Calculated properties

low kalsilite (KAlSiO4), -2% biaxial strain in the (11-20) plane
functional: GGA-PBEsol
energy relative to the unstrained cell: 6.193 meV/atom
mean in-plane stress, positive in tension: -3.297 GPa

rocksalt SnTe, +0.75% biaxial strain in the (0001) plane
functional: PET-OMat-S (machine-learned potential)
energy relative to the unstrained cell: 0.229 meV/atom
mean in-plane stress, positive in tension: 0.229 GPa

rhombohedral SnGe7Si2 (R3m), +2.25% biaxial strain in the (0001) plane, other dimensions held
functional: GGA-PBE
energy relative to the unstrained cell: 10.38 meV/atom
mean in-plane stress, positive in tension: 3.061 GPa

trigonal LaYO3 (P-3m1), +1.6% biaxial strain in the (0001) plane
functional: LDA
energy relative to the unstrained cell: 5.814 meV/atom
mean in-plane stress, positive in tension: 4.015 GPa

tetragonal Ba2ZrTiO6 (P4/mmm), +3% uniaxial strain along [110]
functional: GGA-PBEsol
energy relative to the unstrained cell: 9.269 meV/atom
uniaxial stress, positive in tension: 7.181 GPa

orthorhombic SiGeC14 (Imm2), -0.75% biaxial strain in the (100) plane
functional: CHGNet 0.3.0 (machine-learned potential)
energy relative to the unstrained cell: 1.802 meV/atom
mean in-plane stress, positive in tension: -5.659 GPa

monoclinic Ti3Ni3Al2 (Pm), +2% biaxial strain in the (001) plane
functional: MEAM (force field)
energy relative to the unstrained cell: 7.639 meV/atom
mean in-plane stress, positive in tension: 4.314 GPa

In3Al2P5 (I-4m2), +1% biaxial strain in the (001) plane
functional: GFN1-xTB (tight binding)
energy relative to the unstrained cell: 1.167 meV/atom
mean in-plane stress, positive in tension: 0.767 GPa

Ta3S2 (Aem2), +3% biaxial strain in the (100) plane, other dimensions held
functional: CHGNet 0.3.0 (machine-learned potential)
energy relative to the unstrained cell: 15.03 meV/atom
mean in-plane stress, positive in tension: 4.363 GPa

PbSi4C5 (R3m), +1% uniaxial strain along [0001]
functional: PBE+D3
energy relative to the unstrained cell: 1.568 meV/atom
uniaxial stress, positive in tension: 4.179 GPa

WZ GaAs, +4.5% shear strain between [11-20] and [1-100]
functional: MACE-MPA-0 (machine-learned potential)
energy relative to the unstrained cell: 4.549 meV/atom
shear stress: 1.362 GPa

Fe2PtMn9 (P4/mmm), +3% uniaxial strain along [100], other dimensions held
functional: SevenNet-0 (machine-learned potential)
energy relative to the unstrained cell: 4.826 meV/atom
uniaxial stress, positive in tension: 3.968 GPa

orthorhombic CdSb (Pbca), -0.75% biaxial strain in the (001) plane
functional: PBE+D3
energy relative to the unstrained cell: 0.805 meV/atom
mean in-plane stress, positive in tension: -0.598 GPa

trigonal PtPdSi (P3m1), +3% shear strain between [1-100] and [0001]
functional: MACE-MPA-0 (machine-learned potential)
energy relative to the unstrained cell: 3.408 meV/atom
shear stress: 2.340 GPa

monoclinic MoSeS (C2/m), +1% biaxial strain in the (100) plane
functional: GFN1-xTB (tight binding)
remark: doubtful: it relaxed to a cell whose proportions differ from the given one's by over 8%
energy relative to the unstrained cell: 1.996 meV/atom
mean in-plane stress, positive in tension: 1.644 GPa

zinc-blende InP (F-43m), -0.5% uniaxial strain along [110]
functional: Vashishta (force field)
energy relative to the unstrained cell: 0.165 meV/atom
uniaxial stress, positive in tension: -0.420 GPa

WSSe, free-standing 2D crystal, +2.4% biaxial strain in its plane
functional: WC
energy relative to the unstrained cell: 16.76 meV/atom
mean in-plane stress, positive in tension: 3.656 N/m

Cs2AgYCl6 (Fm-3m), +2% biaxial strain in the (001) plane, other dimensions held
functional: GGA-PBEsol
energy relative to the unstrained cell: 3.959 meV/atom
mean in-plane stress, positive in tension: 1.112 GPa

cubic B4SbP3 (P-43m), +1% biaxial strain in the (110) plane
functional: PET-OMat-S (machine-learned potential)
energy relative to the unstrained cell: 2.730 meV/atom
mean in-plane stress, positive in tension: 3.239 GPa

cubic Ti2C (Fd-3m), +1.6% biaxial strain in the (110) plane, other dimensions held
functional: GFN1-xTB (tight binding)
energy relative to the unstrained cell: 10.41 meV/atom
mean in-plane stress, positive in tension: 6.863 GPa

orthorhombic CoNi3Si8 (Pmmm), -0.75% biaxial strain in the (001) plane
functional: GFN1-xTB (tight binding)
energy relative to the unstrained cell: 0.633 meV/atom
mean in-plane stress, positive in tension: -0.865 GPa

alpha-quartz SiO2 (P3221), +2% biaxial strain in the (0001) plane, other dimensions held
functional: PBEsol+D3(BJ)
energy relative to the unstrained cell: 2.627 meV/atom
mean in-plane stress, positive in tension: 1.642 GPa

rhombohedral BaTiO3, -1.6% biaxial strain in the (0001) plane
functional: GGA-PBE
energy relative to the unstrained cell: 6.640 meV/atom
mean in-plane stress, positive in tension: -4.931 GPa

Al2NP (R3m), +1.5% biaxial strain in the (0001) plane
functional: LDA
energy relative to the unstrained cell: 4.290 meV/atom
mean in-plane stress, positive in tension: 3.079 GPa

Ta3NbO10 (Pm), +4.5% biaxial strain in the (100) plane, other dimensions held
functional: PET-OMAD-S (machine-learned potential)
energy relative to the unstrained cell: 85.47 meV/atom
mean in-plane stress, positive in tension: 19.93 GPa

orthorhombic CoAuSn8 (C222), -1% uniaxial strain along [100]
functional: SevenNet-0 (machine-learned potential)
energy relative to the unstrained cell: 0.234 meV/atom
uniaxial stress, positive in tension: -0.307 GPa

zincblende BeO, +1.6% biaxial strain in the (111) plane
functional: WC
energy relative to the unstrained cell: 5.685 meV/atom
mean in-plane stress, positive in tension: 8.198 GPa

CoPdSi2 (P21), -1.5% biaxial strain in the (001) plane
functional: PET-OMat-S (machine-learned potential)
energy relative to the unstrained cell: 3.099 meV/atom
mean in-plane stress, positive in tension: -2.604 GPa

rhombohedral BiRuFe2O6 (R3), +3.6% shear strain between [0001] and [1-100]
functional: CHGNet 0.3.0 (machine-learned potential)
energy relative to the unstrained cell: 1.443 meV/atom
shear stress: 1.003 GPa

tetragonal CSi3 (P-4m2), +2.25% shear strain between [100] and [001]
functional: PET-MAD-S 1.6 (machine-learned potential)
energy relative to the unstrained cell: 2.679 meV/atom
shear stress: 2.578 GPa

W3Mo2 (Fmmm), +2% biaxial strain in the (001) plane
functional: PET-OMat-S (machine-learned potential)
energy relative to the unstrained cell: 17.89 meV/atom
mean in-plane stress, positive in tension: 8.590 GPa

trigonal W2MoCrN4 (P-3m1), -3% uniaxial strain along [0001], other dimensions held
functional: r²SCAN
remark: doubtful
energy relative to the unstrained cell: 22.32 meV/atom
uniaxial stress, positive in tension: -25.73 GPa